hybrid DFT (HSE06) gives an O atom (bonded to 2 Si at 1.60 to 1.61 Å with an angle of 141°; 2.6 Å into the amorphous SiO2 from the SiO2/HfO2 interface nearest the channel's lower face) in a stack of film of HfO2 on SiO2-covered Si(110) (remark: one small model of the interface) an intrinsic-atomic-orbital (IAO) charge of O (ground state) of -0.94 e.
hybrid DFT (HSE06) predicts that an O atom (bonded to 1 H at 0.97 Å, 1 Zr at 2.13 Å and 1 Hf at 2.18 Å; bonded to the added H; 1.1 Å into the orthorhombic Hf0.5Zr0.5O2 from the interface) at interstitial H (charge +1; 0.4 Å into the orthorhombic Hf0.5Zr0.5O2 from the interface) in a stack of (100)-oriented orthorhombic Hf0.5Zr0.5O2 on amorphous SiO2 (remark: one small model of the interface; the alloy is an ordered stand-in) has an intrinsic-atomic-orbital (IAO) charge of O (ground state) of -0.79 e.
hybrid DFT (HSE06) gives an O atom (bonded to 2 Si at 1.60 to 1.66 Å with an angle of 150°; 3.7 Å from the defect's centre; 0.9 Å into the amorphous SiO2 from the interface) at a Si dangling bond (backed by three Si, a centre of the Pb family) (charge -1; 0.3 Å into the Si from the interface) in a stack of Si(111) with an overlayer of SiO2 (remark: one small model of the interface) an intrinsic-atomic-orbital (IAO) charge of O (ground state) of -0.90 e.
hybrid DFT (HSE06) predicts that an O atom (bonded to 2 Si at 1.69 to 1.70 Å and 1 Hf at 2.33 Å; 0.6 Å into the amorphous SiO2 from the interface) in a stack of monoclinic HfO2(001) on amorphous SiO2 (remark: one small model of the interface) has an intrinsic-atomic-orbital (IAO) charge of O (ground state) of -0.88 e.